tetragonal Al2LiZn2 (P4/nmm); PET-OMAD-S (machine-learned potential); C11: 47.13 GPa; C12: 69.37 GPa; C13: 38.56 GPa; C33: 129.5 GPa; C44: 24.83 GPa
tetragonal LaO5PbV2 (P4/mmm); CHGNet 0.3.0 (machine-learned potential); C11: 139.2 GPa; C12: 130.0 GPa; C13: 80.65 GPa; C33: 130.3 GPa; C44: -13.29 GPa